OH-terminated m-HfO2(001) (7.6 bridging OH nm⁻²), surface O atom (bonded to 2 Hf; accepting an H bond from N; 0.8 Å below the adsorbate-free surface's top heavy atom) beside reacted Sn(NMe2)4 (turned into C8H25N4Sn (with H from the slab, on Hf and O)), adsorption density 0.95 nm⁻² / r2SCAN+rVV10 (remark: other products may be lower) / shortest bond length O-Hf 1.99 Å / longest bond length O-Hf 2.03 Å / hydrogen-bond length from H to its acceptor (accepted from N) 1.60 Å